First-principles data

With PBE, we obtain for CrMoC2 [R-3m] (remark: doubtful: it includes the strain energy of another functional's geometry) a formation energy per atom of 0.08 eV per atom.
Calculations on MgAg₂Al [Fm-3m, #225] with r2SCAN+rVV10 (remark: doubtful: it includes the strain energy of another functional's geometry) yield a formation energy per atom of -0.16 eV per atom.
Calculations on PrFe₆Si₆ [P6/mmm, #191] with PBE yield a formation energy per atom of -0.39 eV per atom.
Calculations on Li₂NbPO₆ [R3, #146] with SevenNet-0 (machine-learned potential) yield a formation energy per atom of -2.21 eV per atom.
Calculations on GaAlO₃ [Pm-3m, #221] with LDA yield a formation energy per atom of -1.94 eV per atom.
With PBE, we obtain for Ba₂SrZr₃O₉ [Cmmm, #65] a formation energy per atom of -3.27 eV per atom.
With PBE+D3(BJ), we obtain for InAl₅P₆ [Cm, #8] (remark: doubtful: it includes the strain energy of another functional's geometry) a formation energy per atom of -0.52 eV per atom.
Calculations on Zr₂CN [Pmmn, #59] with PBEsol yield a formation energy per atom of -1.33 eV per atom.
Calculations on Cd₄SbB₃O₁₀ [Cm, #8] with PBE yield a formation energy per atom of -1.65 eV per atom.
Calculations on Co5Ge2Si3 [C2/m] with PBEsol yield a formation energy per atom of -0.35 eV per atom.
Calculations on Mo₅Ag [P2/m, #10] with PBE yield a formation energy per atom of 0.23 eV per atom.
Calculations on TeO2 [P212121] with PBE (remark: doubtful: it relaxed to a cell whose proportions differ from the given one's by over 8%) yield a formation energy per atom of -0.76 eV per atom. Measurements on TeO2 (P41212) find a formation enthalpy of -77.75 kcal/mol (298 K).
With PET-OMat-S (machine-learned potential), we obtain for Nb4VN5 [P-6m2] a formation energy per atom of -1.12 eV per atom.
Calculations on In₃AsSb₂ [I-4m2, #119] with LDA yield a formation energy per atom of -0.11 eV per atom.
Calculations on InGa₃TeSe₃ [P3m1, #156] with PET-OMAD-S+D3(BJ) (machine-learned potential) yield a formation energy per atom of -0.40 eV per atom.
Calculations on RbLiNb₂O₆ [R32, #155] with PBE (remark: doubtful: it includes the strain energy of another functional's geometry) yield a formation energy per atom of -2.37 eV per atom.
Calculations on Sr₂AuGaO₄ [P4/mmm, #123] with PBE+D4 (remark: doubtful: it includes the strain energy of another functional's geometry) yield a formation energy per atom of -1.72 eV per atom.
With LDA, we obtain for AlScO₃ [P3m1, #156] a formation energy per atom of -3.46 eV per atom.
With PET-OMAD-S (machine-learned potential), we obtain for Zn5S4Se [R3m] a formation energy per atom of -0.79 eV per atom.
With PW91, we obtain for TiMoSi₂ [Pmmm, #47] a formation energy per atom of -0.32 eV per atom.
With PBE, we obtain for RbNi₄In₂ [I4/mcm, #140] a formation energy per atom of 0.07 eV per atom.
With MACE-MPA-0 (machine-learned potential), we obtain for ScHf₃Al₁₂ [P4mm, #99] a formation energy per atom of -0.39 eV per atom.
With PBE+D3(BJ), we obtain for ordered NbS₀.₅Se₁.₅ [P3m1, #156] a formation energy per atom of -0.92 eV per atom.
With revPBE, we obtain for Al3PAsSb [Imm2] a formation energy per atom of -0.39 eV per atom.
With PBE, we obtain for Pb₂HfNbO₆ [P4/mmm, #123] (remark: doubtful: it includes the strain energy of another functional's geometry) a formation energy per atom of -2.37 eV per atom.
Calculations on Ag₂LiScCl₆ [Fm-3m, #225] with MS2 (remark: doubtful: it includes the strain energy of another functional's geometry) yield a formation energy per atom of -1.25 eV per atom.
With PBEsol, we obtain for Fe₉MnPtPd [Pm, #6] a formation energy per atom of 0.07 eV per atom.
Calculations on RbPbBr2I [P4/mmm] with MS2 (remark: doubtful: it includes the strain energy of another functional's geometry) yield a formation energy per atom of -1.25 eV per atom.
Calculations on VWSSe₃ [P3m1, #156] with MACE-MPA-0 (machine-learned potential) (remark: doubtful: it includes the strain energy of another functional's geometry) yield a formation energy per atom of -0.55 eV per atom.
Calculations on Mn₅Ga₃ [P6₃/mcm, #193] with WC (remark: doubtful: it includes the strain energy of another functional's geometry) yield a formation energy per atom of 0.01 eV per atom.
Calculations on SiGe [P63/mmc] with PBE+D2 (remark: doubtful: it includes the strain energy of another functional's geometry) yield a formation energy per atom of 0.31 eV per atom.
With PBE, we obtain for YNbO4 [P2/c] (started as Pc) a formation energy per atom of -3.21 eV per atom.